The (1 1 0) facet of rocksalt PbSe (Fm3̄m) (6.6-Å-thick slab) was studied in HSE06, where its work function φ equals 4.54 eV.
Within PBE, the (0 1 0) facet of ordered W₀.₅Mo₀.₅Si₂ (Cmmm) (3.9-Å-thick slab) is found to have a work function φ of 4.48 eV.
As measured, Bi (R-3m) has a work function of 4.31 eV (298 K, photoelectric). The (0001) facet of rhombohedral Bi (7.8-Å-thick slab) was studied in LDA (remark: doubtful), where its work function φ equals 4.30 eV.
The (11-20) surface of FeCo3 (P-6m2) (3.7 Å film) was studied in revPBE, where its work function φ equals 3.05 eV.